Computed values

zirconium(II) oxide [No. 12], (010) surface
functional: r²SCAN
work function φ: 2.5 eV

BaHg2As2 [I41/amd]
functional: r²SCAN
shear modulus: 12 GPa
elastic modulus: 31 GPa

BrCl5O3Pd6 [No. 119]
functional: Meep, on r2SCAN with the gap of HSE06
ER of the wire-grid polarizer (WGP) at 193 nm: 50.7 dB
TM transmittance of the wire-grid polarizer at 193 nm: 28 %

lithium aluminum diselenide [No. 122], temperature: 300
functional: r2SCAN+rVV10
phonon thermal conductivity along the c axis at 300 K from r2SCAN Boltzmann transport calculations: 14.32 W m⁻¹ K⁻¹

CGa3GeN3 [No. 31]
functional: r²SCAN
heat of formation: -0.3 eV atom⁻¹

S4Tm3 [No. 65], (201) surface
functional: r²SCAN
work function φ: 3.1 eV

orthorhombic zinc monoarsenide, temperature: 900, bands: hse06, carriers: holes, doping: 19
functional: AMSET without the carriers' screening of phonons (r2SCAN's bands fitted to HSE06's, with spin-orbit coupling)
AMSET-calculated hole mobility μ_h at 900 K: 70 cm2/V·s
AMSET-calculated p-type mobility at 900 K along the axis with the second-highest mobility: 70 cm2/V·s
fraction of hole scattering due to polar phonons in the pure crystal at 900 K: 97 %
hole POP scattering rate at 900 K (undoped crystal): 67.0 per ps
hole mobility at p = 10¹⁹ cm⁻³ and 900 K (AMSET): 63 cm2/V·s
σ (p = 10¹⁹ cm⁻³, 900 K, AMSET): 102 S/cm

CuLi2Se4Ta [No. 111], temperature: 300
functional: Boltzmann equation in r2SCAN
average lattice thermal conductivity at 300 K from the Boltzmann transport equation with r2SCAN: 4.00 W m⁻¹ K⁻¹
lattice thermal conductivity along the least conductive direction at 300 K (r2SCAN): 2.38 W m⁻¹ K⁻¹
lattice thermal conductivity anisotropy κ_max/κ_min at 300 K (r2SCAN): 3
r2SCAN average phonon linewidth-to-frequency ratio at 300 K: 2.7 %
proportion of κ_L due to wave-like phonon tunnelling at 300 K (Boltzmann equation, r2SCAN): 1.64 %

O9P2Sb2Tl2 [No. 2], (210) surface
functional: r²SCAN
E_surf: 0.1 J/m^2

Co3Ga5Pt [No. 160]
functional: r²SCAN
site magnetic moment (max.): 1.10 Bohr magnetons
magnetization: 0.00 T
Fermi-level spin polarization magnitude: 0.00 %

MoO8TiW [No. 4]
functional: r2SCAN+rVV10
shear modulus: 65 GPa
elastic modulus: 157 GPa

KNi4O8 [No. 87]
functional: r2SCAN+U
theoretical density: 5.17 g/cc
energy above the lowest-energy combination of other phases: 67 meV/atom
DOS at the Fermi level: 0.28 per eV per atom

NNa2Sr2 [No. 164]
functional: r²SCAN
theoretical density: 2.32 g/cc
energy above the lowest-energy combination of other phases: 9 meV/atom
atomisation energy per atom: 2.51 eV atom⁻¹
DOS at the Fermi level: 0.38 per eV per atom

Au3Ge2Si3P6 [I-43m]
functional: r²SCAN
remark: with spin-orbit coupling
energy above the lowest-energy combination of other phases: 41 meV/atom

Al6O19P4 [No. 5]
functional: r²SCAN
remark: without LO-TO splitting
maximum zone-center phonon frequency (no LO-TO splitting): 1238 cm^-1

caesium hexafluorohafnate [No. 164], (0001) surface
functional: r²SCAN
ionisation energy: 8.2 eV

ReZr8 [No. 148], spin-orbit: if heavy
functional: Eliashberg theory (on r2SCAN's linear response, with PBEsol's spin-orbit correction)
clean-limit coherence length: 12 nm
relative spread of the superconducting gap over the Fermi surface (r2SCAN, with any SOC correction): 21 %
λ × mean-squared phonon energy from r2SCAN (SOC correction included, if any): 206 meV²

B2C3Hf3Ti [No. 156]
functional: r²SCAN
calculated band gap: 0.0 eV

La4TiV4O15 [C2/c]
functional: r²SCAN
V/N: 12 Å^3/atom

Ge3LiSr2 [No. 70], (001) surface
functional: r2SCAN+rVV10
E_surf: 1.0 J/m^2

Co4Fe3 [No. 148]
functional: phonons alone in PBEsol, with the spins held in order, at 300 K
phonon-limited electron mean free path at 300 K: 57.8 nm
intrinsic (phonon-limited) resistivity ρ at 300 K: 2.76 μΩ·cm

Al5Ga5OsRu4 [No. 79]
functional: r²SCAN
theoretical density: 8.65 g/cc
atomisation energy per atom: 4.91 eV atom⁻¹
DOS at the Fermi level: 0.037 per eV per atom

Sn2Ta [No. 180], spin-orbit: if heavy
functional: the bands' velocities (r2SCAN, with PBEsol's spin-orbit correction)
plasma energy ħω_p calculated with r2SCAN, including any SOC shift: 2.98 eV

LaNb2O24Sr7Ta4V2 [No. 5]
functional: r²SCAN
site magnetic moment (max.): 1.83 Bohr magnetons
magnetization: 0.00 T
Fermi-level spin polarization magnitude: 0.00 %
ferromagnetic stabilization energy relative to the lowest competing magnetic order: -6 meV per magnetic atom